Calculated properties

Calculations on the reaction O-Sn(tBu)(NMe2)2* + H2O → O-Sn(tBu)(NMe2)(OH)* + HNMe2 (co-reactant's ligand exchange; following O-H* + Sn(tBu)(NMe2)3 → O-Sn(tBu)(NMe2)2* + HNMe2; the grafted Sn is bonded to one O of the surface) on α-cristobalite SiO2(101) slab with 4.9 single Si–OH groups per square nanometer of surface (1.63 nm² surface cell) with HSE06-D3(BJ)//r²SCAN+rVV10 with a CCSD(T) cluster correction (remark: not checked against measurements) yield a ΔE_ads of the pre-reaction complex (negative when bound) of -0.67 eV, a reaction energy with reactants and products at infinite separation of 0.00 eV, a reaction energy from isolated reactants to adsorbed products (before desorption) of -0.58 eV and a desorption energy E_des of the gaseous product of 0.58 eV.

Calculations on the ligand transfer F* + Zn(CH3)2 → CH3* + ZnF(CH3), which hands CH3 to a top Zr atom (originally bonded to 6 F) on beta-ZrF4 (-111) (surface unit cell of 1.80 nm²) with HSE06-D3(BJ)//r²SCAN+rVV10 (remark: not checked against measurements) yield a ΔE_ads before reaction (negative if bound) of -0.58 eV, a ΔE (separated reactants → separated products) of 1.31 eV, a reaction energy from the separated reactants to the adsorbed products, before desorption of 0.17 eV and a desorption energy (E_des) of the gas-phase product of 1.14 eV.

Calculations on the reaction OH* + H2S → SH* + H2O (surface group's replacement) on hydroxylated wurtzite ZnO(0001), with 5.6 bridging OH per nm² (1.08 nm² cell) with HSE06-D3(BJ)//r²SCAN+rVV10 (remark: not checked against measurements; the polar slab has an unscreened field) yield an adsorption energy of the reactant before it reacts (negative values mean binding) of -0.43 eV and a reaction energy at the most stable site found, from separated reactants to separated products of -0.84 eV.

Calculations on the etch step (*N)SiF3 + HCl(g) → *NH + SiClF3(g) (HCl breaking the last Si-N back bond; once the site has reacted with 2 HF) on a-Si3N4 with 4.3 NH2/nm² and 4.3 NH/nm² (Si site, reactant r(Si-F) = 1.58, 1.58, 1.58 Å and r(Si-N) = 1.67 Å, rupture of the 1.67 Å bond, A_cell = 1.16 nm²) with HSE06-D3(BJ)//r²SCAN+rVV10 (remark: not checked against measurements; a proton is already shared or passed in the adsorbed state; one patch of a glass that a learned potential made; one site of one small amorphous model; the surface is metastable, as it has a lower form) yield a ΔE_ads prior to reaction (< 0 when bound) of -1.10 eV.

Calculations on the reaction Si-H* + AlEt3 → Si-Et* + AlHEt2 (ligand's swap with surface hydrogen) on Si(100)-(2×1), with one H on each dimer atom (1.18 nm² cell) with RPBE//r²SCAN+rVV10 (remark: not checked against measurements) yield a ΔE_ads of the pre-reaction complex (negative when bound) of 0.37 eV, a reaction energy with reactants and products at infinite separation of 0.07 eV, a reaction energy from separated reactants to separated products at the most favorable site found of 0.13 eV, a reaction energy from isolated reactants to adsorbed products (before desorption) of 0.75 eV and a desorption energy E_des of the gaseous product of -0.68 eV.

With rev-vdW-DF2//r²SCAN+rVV10, we obtain for the etch step (*Ge)SiH(OH)2 + H2O(g) → *GeH + SiH(OH)3(g) (H2O breaking the last Si-Ge back bond) on Ge(111), with one H on each top Ge atom (1.25 nm² cell) (remark: not checked against measurements) a ΔE_ads prior to reaction (< 0 when bound) of -0.40 eV, a ΔE_rxn with reactants and products at infinite separation of -0.63 eV, a reaction energy from separated reactants to adsorbed products of -0.86 eV and a desorption energy of the gas-phase product of 0.24 eV.

With r²SCAN+rVV10, we obtain for the etch step CH2F2(g) → CH2F (on 1 O and 1 Zr) + F (on 2 Zr), with the surface's Zr-O parted (CH2F2 breaking its C-F bond) on bare monoclinic ZrO2(001) (1.07 nm² cell) (remark: not checked against measurements; the surface is metastable, as it has a lower form) a ΔE_ads before reaction (negative if bound) of -0.79 eV and an energy change from the separated reactants to the product of -3.41 eV.

With ωB97M-V//r²SCAN+rVV10, we obtain for the reaction GeH4(g) → GeH3* + H* (dissociative adsorption; GeH3 goes to the Ga atom and H to the As atom) at two bonded surface atoms (bare Ga and bare As) on GaAs(110) surface without adsorbates (surface cell area 1.35 nm²) (remark: not checked against measurements) an adsorption energy of the reactant before it reacts (negative values mean binding) of -0.39 eV, an energy change on going from the separated reactants to the product of -0.10 eV and an E_rxn at the most stable site found (product vs. separated reactants) of -0.80 eV.

With rev-vdW-DF2//r²SCAN+rVV10, we obtain for the reaction CoCp(CO)2 → Co(C5H5)(CO)* + CO* (dissociative adsorption) on Cu(111) clean surface (surface cell area 0.88 nm²) (remark: not checked against measurements; a structure isn't fully relaxed) an adsorption energy of the reactant before it reacts (negative values mean binding) of -0.89 eV and an energy change on going from the separated reactants to the product of -1.06 eV.

With RPBE//r²SCAN+rVV10, we obtain for the reaction H(g) + SiH2Cl* → SiH2* + HCl(g) (abstraction by a radical) at a surface Si atom on otherwise H-covered (11-20) surface of 4H-SiC (C-H at a neighbouring site, 1.07 nm² periodic surface cell) (remark: not checked against measurements; the reference surface relaxed to a lower form) an adsorption energy of the reactant before it reacts (negative values mean binding) of 0.02 eV and an energy of the separated products relative to the separated reactants of -0.27 eV.

With HSE06-D3(BJ)//r²SCAN+rVV10, we obtain for the ligand transfer F* + B(CH3)3 → CH3* + BF(CH3)2, which hands CH3 to a top In atom (originally bonded to 6 F) on InF3(01-12) (1.17 nm² cell) (remark: not checked against measurements) a ΔE_ads before reaction (negative if bound) of -0.39 eV, a ΔE (separated reactants → separated products) of -0.08 eV, a reaction energy from the separated reactants to the adsorbed products, before desorption of -0.73 eV and a desorption energy (E_des) of the gas-phase product of 0.65 eV.

Calculations on the ligand transfer F* + AlCl(CH3)2 → CH3* + AlFCl(CH3), which hands CH3 to a top Ga atom (originally bonded to 3 F and 2 O; already with 2 CH3 in place of as many F; already 2.8 Å from its original site) on fluorinated β-Ga2O3(010), with 11.6 F per nm² (1.37 nm² cell) with r²SCAN+rVV10 (remark: not checked against measurements; the surface is metastable, as it has a lower form) yield a ΔE_ads before reaction (negative if bound) of -1.99 eV.

With rev-vdW-DF2//r²SCAN+rVV10, we obtain for the reaction H2O(g) + H* → OH* + H2(g) (exchange with a surface group; the molecule's H atom bonds to the surface group's H atom, and the rest of the molecule stays on the surface) at a surface Al atom on H-covered AlN(0001) (H on three top atoms in four, 1.00 nm² cell) (remark: not checked against measurements) an adsorption energy of the reactant before it reacts (negative values mean binding) of -1.97 eV, an energy of the separated products relative to the separated reactants of -1.65 eV, a reaction energy from separated reactants to adsorbed products, before desorption of -1.65 eV and an E_des of the gaseous product of 0.00 eV.

Calculations on the ligand transfer F* + TiCl4 → Cl* + TiFCl3, which hands Cl to a top Ga atom (originally bonded to 3 N and 3 F) on GaN(0001) with three F for every four top Ga atoms (surface unit cell of 1.40 nm²) with RPBE//r²SCAN+rVV10 (remark: not checked against measurements; other bonds change too; the polar slab has an unscreened field) yield a ΔE_ads before reaction (negative if bound) of -0.53 eV, a ΔE (separated reactants → separated products) of -0.41 eV, a reaction energy from the separated reactants to the adsorbed products, before desorption of -0.51 eV and a desorption energy (E_des) of the gas-phase product of 0.10 eV.

Calculations on the etch step CCl4(g) → CCl3 (near the surface, with no covalent bond to it) + Cl (on 1 Al), with the surface's Al-O formed, where the CCl3 is held as a cation (CCl4 breaking its C-Cl bond) on bare a-Al2O3 (1.11 nm² supercell) with rev-vdW-DF2//r²SCAN+rVV10 (remark: not checked against measurements; one patch of a glass that a learned potential made) yield a ΔE_ads prior to reaction (< 0 when bound) of -0.63 eV and an E_rxn (product minus isolated reactants) of -0.49 eV.

Calculations on the reaction AsH2C(CH3)3(g) + CH3* → AsHC(CH3)3* + CH4(g) (exchange with a surface group; the molecule's H atom bonds to the surface group's C atom, and the rest of the molecule stays on the surface) at a surface Al atom on otherwise clean AlAs(110) (a neighbouring As bears H, 1.36 nm² cell) with r²SCAN+rVV10 (remark: not checked against measurements) yield an adsorption energy of the reactant before it reacts (negative values mean binding) of -1.29 eV, an energy of the separated products relative to the separated reactants of -0.73 eV, a reaction energy at the most stable site found, from separated reactants to separated products of -0.80 eV, a reaction energy from separated reactants to adsorbed products, before desorption of -0.97 eV and an E_des of the gaseous product of 0.25 eV.